DFT results

- ferroelectric strontium bismuth niobate: r2SCAN meta-GGA area of the smallest cell lattice-matched to germanium (001) to within 2% 32 Å², lattice mismatch strain with Ge(001) at the best simple match 1.8 %